Simulation summary

Calculations on Ge2HfO8Pb (#35) with vdW-DF-cx yield a theoretical smallest direct gap of 0.677 eV.
With r²SCAN, we obtain for In3NaP2S2 (#115) a theoretical smallest direct gap of 1.352 eV.